Within PBEsol on HSE06 geometries, an O–H defect pair (O_i–H_i) in A-type La2O3 (charge 0, spin 1/2, about Cs symmetry, nucleus: La with 7 O at 2.29 to 2.96 Å and 1 H at 2.81 Å, 4.1 Å from the atom with the most spin) (remark: this charge is never the stable one; the isotropic part lacks core polarization) is found to have an isotropic part of the ¹³⁹La hyperfine tensor of 58.1 MHz and a lanthanum-139 axial hyperfine parameter b (with A∥ = a + 2b) of 28.8 MHz.